First-principles data

[ωB97X-D3(BJ)] gas-phase protolysis Rh(acac)(cod) + HN(CH3)2 → Rh(N(CH3)2)(cod) + Hacac, Hacac: acetylacetone (enol), acac: acetylacetonate, cod: 1,5-cyclooctadiene: d(Rh–N) of the new bond in the first product = 1.93 Å, BO_Mayer(Rh–N) of the new bond in product 1 = 0.72, first product's Hirshfeld charge on rhodium = 0.35 e, newly formed H–O bond distance in product 2 = 1.01 Å, Mayer bond order of the new H-O bond in the second product = 0.86
[RPBE//rev-vdW-DF2] decomposition of adsorbed CO2 to adsorbed CO and adsorbed O on silicon-terminated HfSi(210) (indexed with b < c < a): activation energy (E_a) relative to the adsorbed reactant state = 1.10 eV, E_TS − E(gas-phase reactant) = 0.52 eV